DFT results

formula; symmetry; system; theory; N(E) within ~0.4 eV of EF [states/eV per atom]
ordered In2.5Ga0.5N2Sb; Cm; As at the N position (AsN) (site 3 of 4), 25% As substitution; DFT-LDA; 0.189